DFT results

amorphous Hf55Y36Al9 oxide was studied in r²SCAN+rVV10 (remark: a learned potential made the glass; this method failed its lab check; its conductivities tend to be low), where its AF thermal conductivity at 100 K equals 0.420 W/(m K), its AF thermal conductivity at 150 K equals 0.581 W/(m K), its AF thermal conductivity at 200 K equals 0.699 W/(m K), its AF thermal conductivity at 250 K equals 0.784 W/(m K), its AF thermal conductivity at 400 K equals 0.916 W/(m K) and its AF thermal conductivity at 500 K equals 0.957 W/(m K). Within r²SCAN+rVV10, a-Hf-Al-Ti-Zr-O (cation ratio Hf:Al:Ti:Zr = 57:31:6:6) (remark: a learned potential made the glass; this method failed its lab check; its conductivities tend to be low) is found to have an AF thermal conductivity at 600 K of 1.05 W/(m K). Within r²SCAN+rVV10, a-Si0.2C0.637N0.163:H (20 at.% H, 2.572 g/cm3) (remark: a learned potential made the glass; the alloy has partly unmixed; this method failed its lab check; its conductivities tend to be low) is found to have an AF thermal conductivity at 600 K of 1.67 W/(m K). Within r²SCAN+rVV10, a-Ti-Si-La-Hf-O (cation ratio Ti:Si:La:Hf = 60:20:14:6) (remark: a learned potential made the glass; this method failed its lab check; its conductivities tend to be low) is found to have an AF thermal conductivity at 100 K of 0.432 W/(m K), an AF thermal conductivity at 150 K of 0.619 W/(m K), an AF thermal conductivity at 200 K of 0.756 W/(m K), an AF thermal conductivity at 250 K of 0.857 W/(m K), an AF thermal conductivity at 400 K of 1.02 W/(m K) and an AF thermal conductivity at 500 K of 1.08 W/(m K). Within r²SCAN+rVV10, amorphous Sb43Se57 (remark: a learned potential made the glass; this method failed its lab check; its conductivities tend to be low) is found to have an AF thermal conductivity at 100 K of 0.174 W/(m K), an AF thermal conductivity at 150 K of 0.186 W/(m K), an AF thermal conductivity at 200 K of 0.191 W/(m K), an AF thermal conductivity at 250 K of 0.194 W/(m K), an AF thermal conductivity at 400 K of 0.197 W/(m K) and an AF thermal conductivity at 500 K of 0.197 W/(m K). Within r²SCAN+rVV10, amorphous germanium-silicon-antimony-tellurium (28 at.% Ge, 6 at.% Si, 7 at.% Sb and 59 at.% Te) (remark: a learned potential made the glass; this method failed its lab check; its conductivities tend to be low) is found to have an AF thermal conductivity at 600 K of 0.143 W/(m K). Within r²SCAN+rVV10, amorphous germanium-silicon-tellurium (26 at.% Ge, 39 at.% Si and 35 at.% Te) (remark: a learned potential made the glass; this method failed its lab check; its conductivities tend to be low) is found to have an AF thermal conductivity at 100 K of 0.152 W/(m K), an AF thermal conductivity at 150 K of 0.166 W/(m K), an AF thermal conductivity at 200 K of 0.172 W/(m K), an AF thermal conductivity at 250 K of 0.176 W/(m K), an AF thermal conductivity at 400 K of 0.180 W/(m K) and an AF thermal conductivity at 500 K of 0.181 W/(m K). a-Al-Na-Si-Zr-O (cation ratio Al:Na:Si:Zr = 36:31:17:16) was studied in r²SCAN+rVV10 (remark: a learned potential made the glass; this method failed its lab check; its conductivities tend to be low), where its AF thermal conductivity at 100 K equals 0.453 W/(m K), its AF thermal conductivity at 150 K equals 0.619 W/(m K), its AF thermal conductivity at 200 K equals 0.730 W/(m K), its AF thermal conductivity at 250 K equals 0.808 W/(m K), its AF thermal conductivity at 400 K equals 0.936 W/(m K) and its AF thermal conductivity at 500 K equals 0.979 W/(m K). Within r²SCAN+rVV10, amorphous Ge49Se40Te11 (remark: a learned potential made the glass; this method failed its lab check; its conductivities tend to be low) is found to have an AF thermal conductivity at 100 K of 0.172 W/(m K), an AF thermal conductivity at 150 K of 0.184 W/(m K), an AF thermal conductivity at 200 K of 0.189 W/(m K), an AF thermal conductivity at 250 K of 0.192 W/(m K), an AF thermal conductivity at 400 K of 0.195 W/(m K) and an AF thermal conductivity at 500 K of 0.195 W/(m K). amorphous Ta76La24 oxide was studied in r²SCAN+rVV10 (remark: a learned potential made the glass; this method failed its lab check; its conductivities tend to be low), where its AF thermal conductivity at 100 K equals 0.362 W/(m K), its AF thermal conductivity at 150 K equals 0.480 W/(m K), its AF thermal conductivity at 200 K equals 0.566 W/(m K), its AF thermal conductivity at 250 K equals 0.628 W/(m K), its AF thermal conductivity at 400 K equals 0.734 W/(m K) and its AF thermal conductivity at 500 K equals 0.768 W/(m K). Within r²SCAN+rVV10, a-B0.7N0.3:H (30 at.% H, 2.651 g/cm3) (remark: a learned potential made the glass; the glass is under strong stress; this method failed its lab check; its conductivities tend to be low) is found to have an AF thermal conductivity at 600 K of 2.56 W/(m K). Within r²SCAN+rVV10, amorphous Zn-doped SiO2 (14 cation % Zn) (remark: a learned potential made the glass; this method failed its lab check; its conductivities tend to be low) is found to have an AF thermal conductivity at 100 K of 0.456 W/(m K), an AF thermal conductivity at 150 K of 0.621 W/(m K), an AF thermal conductivity at 200 K of 0.734 W/(m K), an AF thermal conductivity at 250 K of 0.817 W/(m K), an AF thermal conductivity at 400 K of 0.964 W/(m K) and an AF thermal conductivity at 500 K of 1.02 W/(m K). Within r²SCAN+rVV10, a-Sn-W-In-O (cation ratio Sn:W:In = 75:13:12) (remark: a learned potential made the glass; this method failed its lab check; its conductivities tend to be low) is found to have an AF thermal conductivity at 100 K of 0.404 W/(m K), an AF thermal conductivity at 150 K of 0.538 W/(m K), an AF thermal conductivity at 200 K of 0.630 W/(m K), an AF thermal conductivity at 250 K of 0.695 W/(m K), an AF thermal conductivity at 400 K of 0.798 W/(m K) and an AF thermal conductivity at 500 K of 0.830 W/(m K). Within r²SCAN+rVV10, amorphous indium-silver-arsenic-selenium (17 at.% In, 5 at.% Ag, 21 at.% As and 57 at.% Se) (remark: a learned potential made the glass; this method failed its lab check; its conductivities tend to be low) is found to have an AF thermal conductivity at 100 K of 0.161 W/(m K), an AF thermal conductivity at 150 K of 0.172 W/(m K), an AF thermal conductivity at 200 K of 0.177 W/(m K), an AF thermal conductivity at 250 K of 0.179 W/(m K), an AF thermal conductivity at 400 K of 0.181 W/(m K) and an AF thermal conductivity at 500 K of 0.182 W/(m K). amorphous Ta53Si21Al13Ti13 oxide was studied in r²SCAN+rVV10 (remark: a learned potential made the glass; this method failed its lab check; its conductivities tend to be low), where its AF thermal conductivity at 100 K equals 0.346 W/(m K), its AF thermal conductivity at 150 K equals 0.471 W/(m K), its AF thermal conductivity at 200 K equals 0.563 W/(m K), its AF thermal conductivity at 250 K equals 0.633 W/(m K), its AF thermal conductivity at 400 K equals 0.759 W/(m K) and its AF thermal conductivity at 500 K equals 0.804 W/(m K). a-Na13.3O60Si26.7 was studied in r²SCAN+rVV10 (remark: a learned potential made the glass; this method failed its lab check; its conductivities tend to be low), where its AF thermal conductivity at 600 K equals 0.915 W/(m K). a-Si32.7Y9.2O15.7N42.4 was studied in r²SCAN+rVV10 (remark: a learned potential made the glass; this method failed its lab check; its conductivities tend to be low), where its AF thermal conductivity at 100 K equals 0.387 W/(m K), its AF thermal conductivity at 150 K equals 0.599 W/(m K), its AF thermal conductivity at 200 K equals 0.763 W/(m K), its AF thermal conductivity at 250 K equals 0.887 W/(m K), its AF thermal conductivity at 400 K equals 1.11 W/(m K) and its AF thermal conductivity at 500 K equals 1.18 W/(m K). Within r²SCAN+rVV10, amorphous Si49Al34Ca17 oxide (remark: a learned potential made the glass; this method failed its lab check; its conductivities tend to be low) is found to have an AF thermal conductivity at 600 K of 1.13 W/(m K). Within r²SCAN+rVV10, amorphous Ti68La32 oxide (remark: a learned potential made the glass; this method failed its lab check; its conductivities tend to be low) is found to have an AF thermal conductivity at 100 K of 0.438 W/(m K), an AF thermal conductivity at 150 K of 0.627 W/(m K), an AF thermal conductivity at 200 K of 0.766 W/(m K), an AF thermal conductivity at 250 K of 0.865 W/(m K), an AF thermal conductivity at 400 K of 1.03 W/(m K) and an AF thermal conductivity at 500 K of 1.08 W/(m K). Within r²SCAN+rVV10, amorphous germanium-tellurium-selenium (25 at.% Ge, 37 at.% Te and 38 at.% Se) (remark: a learned potential made the glass; this method failed its lab check; its conductivities tend to be low) is found to have an AF thermal conductivity at 100 K of 0.113 W/(m K), an AF thermal conductivity at 150 K of 0.118 W/(m K), an AF thermal conductivity at 200 K of 0.120 W/(m K), an AF thermal conductivity at 250 K of 0.121 W/(m K), an AF thermal conductivity at 400 K of 0.123 W/(m K) and an AF thermal conductivity at 500 K of 0.123 W/(m K). amorphous Zr50Al28Hf16Nb6 oxide was studied in r²SCAN+rVV10 (remark: a learned potential made the glass; this method failed its lab check; its conductivities tend to be low), where its AF thermal conductivity at 600 K equals 1.23 W/(m K). Within r²SCAN+rVV10, amorphous germanium-silicon-tellurium (43 at.% Ge, 19 at.% Si and 38 at.% Te) (remark: a learned potential made the glass; this method failed its lab check; its conductivities tend to be low) is found to have an AF thermal conductivity at 600 K of 0.178 W/(m K). Within r²SCAN+rVV10, a-(Ti0.92Hf0.08)O2 (remark: a learned potential made the glass; this method failed its lab check; its conductivities tend to be low) is found to have an AF thermal conductivity at 100 K of 0.507 W/(m K), an AF thermal conductivity at 150 K of 0.754 W/(m K), an AF thermal conductivity at 200 K of 0.937 W/(m K), an AF thermal conductivity at 250 K of 1.07 W/(m K), an AF thermal conductivity at 400 K of 1.28 W/(m K) and an AF thermal conductivity at 500 K of 1.35 W/(m K). a-Si-P-Y-O (cation ratio Si:P:Y = 51:26:23) was studied in r²SCAN+rVV10 (remark: a learned potential made the glass; this method failed its lab check; its conductivities tend to be low), where its AF thermal conductivity at 600 K equals 0.822 W/(m K). amorphous La74Ti26 oxide was studied in r²SCAN+rVV10 (remark: a learned potential made the glass; this method failed its lab check; its conductivities tend to be low), where its AF thermal conductivity at 100 K equals 0.416 W/(m K), its AF thermal conductivity at 150 K equals 0.555 W/(m K), its AF thermal conductivity at 200 K equals 0.650 W/(m K), its AF thermal conductivity at 250 K equals 0.714 W/(m K), its AF thermal conductivity at 400 K equals 0.810 W/(m K) and its AF thermal conductivity at 500 K equals 0.838 W/(m K). Within r²SCAN+rVV10, amorphous La73Hf27 oxide (remark: a learned potential made the glass; this method failed its lab check; its conductivities tend to be low) is found to have an AF thermal conductivity at 600 K of 0.812 W/(m K). amorphous Hf58Si42 oxide was studied in r²SCAN+rVV10 (remark: a learned potential made the glass; this method failed its lab check; its conductivities tend to be low), where its AF thermal conductivity at 600 K equals 0.774 W/(m K). Within r²SCAN+rVV10, amorphous arsenic-antimony-selenium (35 at.% As, 31 at.% Sb and 34 at.% Se) (remark: a learned potential made the glass; this method failed its lab check; its conductivities tend to be low) is found to have an AF thermal conductivity at 600 K of 0.158 W/(m K). Within r²SCAN+rVV10, a-Si-Al-O (cation ratio Si:Al = 72:28) (remark: a learned potential made the glass; this method failed its lab check; its conductivities tend to be low) is found to have an AF thermal conductivity at 100 K of 0.452 W/(m K), an AF thermal conductivity at 150 K of 0.639 W/(m K), an AF thermal conductivity at 200 K of 0.770 W/(m K), an AF thermal conductivity at 250 K of 0.866 W/(m K), an AF thermal conductivity at 400 K of 1.04 W/(m K) and an AF thermal conductivity at 500 K of 1.10 W/(m K). a-Si32.5La6.7O32.2N28.6 was studied in r²SCAN+rVV10 (remark: a learned potential made the glass; this method failed its lab check; its conductivities tend to be low), where its AF thermal conductivity at 600 K equals 1.09 W/(m K). Within r²SCAN+rVV10, a-Si37.3Ca2O29.2N31.6 (remark: a learned potential made the glass; this method failed its lab check; its conductivities tend to be low) is found to have an AF thermal conductivity at 100 K of 0.445 W/(m K), an AF thermal conductivity at 150 K of 0.696 W/(m K), an AF thermal conductivity at 200 K of 0.888 W/(m K), an AF thermal conductivity at 250 K of 1.03 W/(m K), an AF thermal conductivity at 400 K of 1.29 W/(m K) and an AF thermal conductivity at 500 K of 1.39 W/(m K). Within r²SCAN+rVV10, amorphous germanium-silicon-selenium (28 at.% Ge, 23 at.% Si and 49 at.% Se) (remark: a learned potential made the glass; this method failed its lab check; its conductivities tend to be low) is found to have an AF thermal conductivity at 600 K of 0.184 W/(m K).